Simulation summary

crystal  space group  case  functional  remark  effective mass of electrons [m₀]
Na$_2$KRbSe$_2$  P4mm  -  r2SCAN meta-GGA  -  0.27
Zn$_6$Mg$_2$Cs$_2$As$_5$P  Fmm2  -  mBJ  -  0.28
ScLuY$_2$O$_6$  P-6m2  -  r2SCAN meta-GGA  -  0.93
InCuSrS$_3$  P2$_1$/m  -  GGA-PBEsol  -  0.22
Mn$_2$TiO$_6$  P-31m  -  EV93  not the ground state  0.90
ordered Al$_{0.5}$In$_{1.5}$O$_3$  Imm2  -  r²SCAN+D3(BJ)  -  0.23
ordered Ba$_{0.75}$Ca$_{0.25}$Se  Cmmm  -  GGA-PBEsol  doubtful  0.40
BiSeI  P21/m  sheet, 1 layer  rVV10  -  0.23